First-principles data

CoAuCu4Sn6 [P-3m1], at 5 GPa; r²SCAN; DOS within ~0.4 eV of EF: 0.383 states/eV per atom
Ge3Bi2Te6 [R3m]; rVV10; DOS within ~0.4 eV of EF: 0.244 states/eV per atom
Ag3CrTe4 [Ima2]; GGA-PBEsol; DOS within ~0.4 eV of EF: 0.568 states/eV per atom; spin polarization near the Fermi level: 33.01 %; max. atomic spin moment ms: 2.723 Bohr magnetons; ΔE relative to the P-43m configuration: 9.052 meV per atom
Zn4Ni2ScY5 [C2/m]; MS-PBEl; DOS within ~0.4 eV of EF: 0.663 states/eV per atom
Sc3RuCoAl3Ga [Pm], Pm order with 33% unlike pairs; GGA-PBEsol; DOS within ~0.4 eV of EF: 0.584 states/eV per atom; ΔE relative to the P-6 configuration: 47.88 meV per atom
Pb2MgCaP4 [Ama2]; rSCAN; DOS within ~0.4 eV of EF: 0.242 states/eV per atom
PtSn2Nb2S10 [P-3m1]; LDA; DOS within ~0.4 eV of EF: 0.272 states/eV per atom
Sn6Cu3Ag2Co [P3m1]; AM05; DOS within ~0.4 eV of EF: 0.447 states/eV per atom
FeCd2O3Cl [P4/nmm]; SCAN; DOS within ~0.4 eV of EF: 0.143 states/eV per atom; spin polarization near the Fermi level: -41.08 %; max. atomic spin moment ms: 3.965 Bohr magnetons
MnFe2Al4 [R-3m], at 10 GPa; LDA (remark: doubtful); DOS within ~0.4 eV of EF: 0.493 states/eV per atom; max. atomic spin moment ms: 2.519 Bohr magnetons
Ru6TiSi5 [Cmmm], +0.5% [010] uniaxial strain; GGA-PBEsol; DOS within ~0.4 eV of EF: 0.202 states/eV per atom; strain energy per atom: 0.292 meV per atom; axial stress under uniaxial loading (tensile positive): 1.465 GPa
Bi3Pd8Sr4Sb [Fmm2], biaxial ε∥ = -1.5%, (010) plane; r²SCAN; DOS within ~0.4 eV of EF: 0.443 states/eV per atom; strain energy per atom: 3.308 meV per atom; average of the two in-plane principal stresses (tension taken as positive): -1.476 GPa
BiSn2Pd8 [C2/m], -1.6% [100] uniaxial strain; GGA-PBEsol; DOS within ~0.4 eV of EF: 0.474 states/eV per atom; strain energy per atom: 1.184 meV per atom; axial stress under uniaxial loading (tensile positive): -1.347 GPa
Hf2TaPb3O9 [P-3m1]; vdW-DF; DOS within ~0.4 eV of EF: 0.319 states/eV per atom
Ge5Si10C [P3m1], biaxial ε∥ = +2%, (0001) plane; LAK; DOS within ~0.4 eV of EF: 0.040 states/eV per atom
trinickel tetraselenide (Ni3Se4) [Fd-3m], (001)-plane biaxial strain: +1.5%, cell clamped out of plane; HSE06; DOS within ~0.4 eV of EF: 0.435 states/eV per atom; strain energy per atom: 5.488 meV per atom; average of the two in-plane principal stresses (tension taken as positive): 3.308 GPa
Ga2ZnRh2La3 [Amm2]; GGA-PBEsol; DOS within ~0.4 eV of EF: 0.768 states/eV per atom
Co3Pu [R-3m], biaxial ε∥ = +1%, (0001) plane; GGA-PBEsol (remark: doubtful); DOS within ~0.4 eV of EF: 2.005 states/eV per atom; spin polarization near the Fermi level: 72.75 %; max. atomic spin moment ms: 4.574 Bohr magnetons; strain energy per atom: 2.218 meV per atom; average of the two in-plane principal stresses (tension taken as positive): 2.621 GPa
TiMo3S6Te2 [P3m1]; vdW-DF2; DOS within ~0.4 eV of EF: 0.243 states/eV per atom
ordered Zr0.5Ti1.5B [P1], P1 ordered phase, 46% dissimilar pairs; r²SCAN; DOS within ~0.4 eV of EF: 0.729 states/eV per atom; ΔE relative to the Cm configuration: 0.680 meV per atom
Pt2HfNbS8 [C2/m]; HSEsol; DOS within ~0.4 eV of EF: 0.183 states/eV per atom
W4TiNbCN5 [Pm]; GGA-PBEsol; DOS within ~0.4 eV of EF: 0.307 states/eV per atom
Cr3CP [Cmcm], spin polarisation off; v2-sregTM; DOS within ~0.4 eV of EF: 1.012 states/eV per atom
IrTi2 [Fd-3m], (111)-plane biaxial strain: +2.4%, cell clamped out of plane; GGA-PBEsol; DOS within ~0.4 eV of EF: 1.283 states/eV per atom; strain energy per atom: 20.76 meV per atom; average of the two in-plane principal stresses (tension taken as positive): 8.747 GPa